When the (010) surface of VSi (Amm2) (6.0 Å film) is calculated with revPBE, the calculated band gap is 0.00 eV.

We ran r²SCAN on Cd2HgS2Te (#156) and found that its calculated band gap is 0.00 eV.